Simulation summary

Task: estimate the DFT (PBEsol) result for a neutral Sb vacancy (site 6 of 6) in In3GaAl2Sb6 (Cm) (36-atom cell, from the pure elements) (remark: doubtful).
Answer: formation energy E_f 2.75 eV

Q: What does PW91 give for a neutral vacancy on the Cu sublattice in RhCuAl4 (I422, #97) (24-atom cell, chemical potentials of the pure elements) (remark: doubtful: it includes the strain energy of another functional's geometry)?
A: The formation energy E_f is 1.05 eV.